DFT (r2SCAN) predicts that the (11-20) trigonal BaSbAs surface (#156) (7.2-Å-thick slab) has a work function of 3.1 eV.

HSE12s predicts that the (001) orthorhombic NbMoSi surface (#62) (8.0-Å-thick slab) has a work function of 4.5 eV.

hybrid DFT (HSE06) gives the (10-10) hexagonal Hf<sub>6</sub>Sb<sub>2</sub>As surface (#189) (12.9-Å-thick slab) a work function of 4.0 eV.

r²SCAN+D3(BJ)-ATM gives the (110) surface of Mg2Zr2Ti (I4/mmm) (6.4 Å film) a work function of 3.6 eV.

rev-vdW-DF2 gives the (110) cubic La<sub>2</sub>IrPd surface (#225) (10.1-Å-thick slab) a work function of 2.9 eV.

DFT (r2SCAN) predicts that the (110) tetragonal Au<sub>4</sub>Ag<sub>3</sub>Al surface (#123) (6.3-Å-thick slab) has a work function of 4.6 eV.

hybrid DFT (HSE06) predicts that the (001) orthorhombic V<sub>2</sub>MoGe<sub>6</sub> surface (#21) (13.2-Å-thick slab) (remark: doubtful) has a work function of 4.7 eV.

DFT-PBEsol gives the (100) tetragonal Nb<sub>3</sub>Al<sub>2</sub> surface (#127) (17.4-Å-thick slab) a work function of 4.3 eV.

DFT-PBEsol predicts that the (110) monoclinic ScPdIn<sub>2</sub> surface (#12) (6.7-Å-thick slab) has a work function of 4.1 eV.

DFT-PBEsol predicts that the (110) surface of W4Rh5Zn (P4/mmm) (5.8 Å film) has a work function of 4.8 eV.

DFT-PBEsol gives the (311) L12 Pt<sub>3</sub>Sn surface (#221) (4.8-Å-thick slab) a work function of 5.0 eV.

hybrid DFT (HSE06) predicts that the (100) surface of CsK2Au2 (Cmc21) (5.1 Å film) has a work function of 1.8 eV.

DFT (r2SCAN) predicts that the (110) tetragonal Ir<sub>2</sub>CuZn surface (#99) (7.7-Å-thick slab) has a work function of 5.0 eV.

DFT-PBEsol predicts that a (100) film of Pd<sub>2</sub>ZnIn<sub>2</sub> (film thickness ~10 Å, plane indexed on the ordered lattice, Mg replacing the outermost In atoms) has a work function of 3.9 eV.

r²SCAN+rVV10 gives the (010) orthorhombic VCr<sub>5</sub> surface (#65) (18.0-Å-thick slab) a work function of 5.0 eV.

DFT-PBEsol predicts that the (110) tetragonal NbRu<sub>3</sub>Ge<sub>2</sub> surface (#123) (10.6-Å-thick slab) has a work function of 4.5 eV.